VNiP [Pnma], dilute Sc solute | DFT-r2SCAN (remark: it replaces V) | solution enthalpy at the solid solubility limit 0.47 eV | ΔV 6.6 Å³ per solute atom
InCu2Pd5Ca2 [P4/mbm], single zinc impurity atom | DFT-r2SCAN (remark: it replaces Cu) | solution enthalpy at the solid solubility limit 0.03 eV | ΔV 2.0 Å³ per solute atom
ScV2Al20 [Fd-3m], dilute Mn solute | DFT-r2SCAN (remark: it replaces Al) | solution enthalpy at the solid solubility limit 0.31 eV | ΔV -2.1 Å³ per solute atom | impurity moment μ_imp 3.8 Bohr magnetons
alpha-ZrSi [Pnma], dilute Mn solute | DFT-r2SCAN (remark: it replaces Zr) | solution enthalpy at the solid solubility limit 1.08 eV | ΔV -4.2 Å³ per solute atom | impurity moment μ_imp 3.8 Bohr magnetons
B20 CoSi, single antimony impurity atom | DFT-r2SCAN (remark: it replaces Si) | solution enthalpy at the solid solubility limit 2.21 eV | ΔV 9.7 Å³ per solute atom
Zr3AlC2 MAX phase [P63/mmc], dilute Si solute | DFT-r2SCAN (remark: it replaces Al) | solution enthalpy at the solid solubility limit 0.69 eV | ΔV -4.8 Å³ per solute atom
YNi4As2 [P42/mnm], dilute Si solute | DFT-r2SCAN (remark: it replaces As) | solution enthalpy at the solid solubility limit 0.71 eV | ΔV -2.2 Å³ per solute atom
Hf3Si2 [P4/mbm], dilute B atom occupying a Si lattice site | DFT-r2SCAN | solution enthalpy at the solid solubility limit 1.30 eV | ΔV -8.2 Å³ per solute atom
Ti5Ge3 [P6_3/mcm], single copper impurity atom | DFT-r2SCAN (remark: it replaces Ge) | solution enthalpy at the solid solubility limit 0.34 eV | ΔV -1.9 Å³ per solute atom
Co3Fe [Fm-3m], single aluminum impurity atom | DFT-r2SCAN (remark: it replaces Co) | solution enthalpy at the solid solubility limit -0.01 eV | ΔV 1.5 Å³ per solute atom
beta-Mn-type Al2Mo3C, single chromium impurity atom | DFT-r2SCAN (remark: it replaces Mo) | solution enthalpy at the solid solubility limit -0.04 eV | ΔV -2.5 Å³ per solute atom | impurity moment μ_imp 2.2 Bohr magnetons
WC-type NbN, single ruthenium impurity atom | DFT-r2SCAN (remark: it replaces Nb) | solution enthalpy at the solid solubility limit 2.19 eV | ΔV -0.9 Å³ per solute atom
Bi5TiLa3 [P6_3/mcm], single sulfur impurity atom | r2SCAN+rVV10 (remark: it replaces Bi) | solution enthalpy at the solid solubility limit 0.91 eV | ΔV -6.9 Å³ per solute atom
Co3B [Pnma], dilute Pd solute | DFT-r2SCAN (remark: it replaces Co) | solution enthalpy at the solid solubility limit 0.53 eV | ΔV 5.1 Å³ per solute atom | impurity moment μ_imp 0.1 Bohr magnetons
Sc2Te [Pnma], dilute Cu solute | DFT-r2SCAN (remark: it replaces Te) | solution enthalpy at the solid solubility limit 0.14 eV | ΔV -6.0 Å³ per solute atom
Mn6Ge2B [P-62m], single silver impurity atom | DFT-r2SCAN (remark: it replaces Mn) | solution enthalpy at the solid solubility limit 1.22 eV | ΔV 6.3 Å³ per solute atom
Bi8Se9 [R-3m], single strontium impurity atom | r2SCAN+rVV10 (remark: it replaces Bi) | solution enthalpy at the solid solubility limit 0.27 eV | ΔV 0.4 Å³ per solute atom
ordered Hf0.25Ti0.75N [Pm-3m], dilute O atom occupying a N lattice site | DFT-r2SCAN | solution enthalpy at the solid solubility limit 0.45 eV | ΔV 1.6 Å³ per solute atom
ZrScN2 [P4/mmm], single gallium impurity atom | DFT-r2SCAN (remark: it replaces Sc) | solution enthalpy at the solid solubility limit 1.92 eV | ΔV -2.4 Å³ per solute atom
Cr23C6-type Co23B6, dilute O atom occupying a B lattice site | DFT-r2SCAN | solution enthalpy at the solid solubility limit 3.79 eV | ΔV 2.5 Å³ per solute atom | impurity moment μ_imp 0.2 Bohr magnetons
Sc6In2O [Fm-3m], dilute Ag solute | DFT-r2SCAN (remark: it replaces In) | solution enthalpy at the solid solubility limit 0.43 eV | ΔV -3.9 Å³ per solute atom
L12 TiPt3 [Pm-3m], dilute Al solute | DFT-r2SCAN (remark: it replaces Ti) | solution enthalpy at the solid solubility limit -0.12 eV | ΔV -1.4 Å³ per solute atom
HfPdSb [Pnma], dilute Pt solute | DFT-r2SCAN (remark: it replaces Sb) | solution enthalpy at the solid solubility limit 0.13 eV | ΔV -0.3 Å³ per solute atom
Sn3NiSr [I4mm], single manganese impurity atom | DFT-r2SCAN (remark: it replaces Ni) | solution enthalpy at the solid solubility limit 0.62 eV | ΔV 14.2 Å³ per solute atom | impurity moment μ_imp 3.7 Bohr magnetons
Ta3B2 [P4/mbm], single gold impurity atom | DFT-r2SCAN (remark: it replaces Ta) | solution enthalpy at the solid solubility limit 1.87 eV | ΔV -0.4 Å³ per solute atom
Ag4SrSb2 [R-3m], single manganese impurity atom | DFT-r2SCAN (remark: it replaces Ag) | solution enthalpy at the solid solubility limit 0.59 eV | ΔV -1.8 Å³ per solute atom | impurity moment μ_imp 4.3 Bohr magnetons
W2C [P-31m], dilute Al solute | DFT-r2SCAN (remark: it replaces W) | solution enthalpy at the solid solubility limit 0.43 eV | ΔV -1.3 Å³ per solute atom
Ca3Rh8B6 [Fmmm], dilute Zn solute | DFT-r2SCAN (remark: it replaces B) | solution enthalpy at the solid solubility limit 0.79 eV | ΔV 9.4 Å³ per solute atom
Zr4CuP [P4/mcc], dilute Sn solute | DFT-r2SCAN (remark: it replaces Cu) | solution enthalpy at the solid solubility limit 0.36 eV | ΔV 11.2 Å³ per solute atom
CaGa4 [C2/m], dilute Ta solute | DFT-r2SCAN (remark: it replaces Ga) | solution enthalpy at the solid solubility limit 1.43 eV | ΔV 3.9 Å³ per solute atom
Ta2N [P-31m], single ruthenium impurity atom | DFT-r2SCAN (remark: it replaces Ta) | solution enthalpy at the solid solubility limit 2.33 eV | ΔV -2.2 Å³ per solute atom
ordered TiGe0.25Si1.75 [I2_12_12_1], single indium impurity atom | DFT-r2SCAN (remark: it replaces Ge) | solution enthalpy at the solid solubility limit 1.37 eV | ΔV 8.4 Å³ per solute atom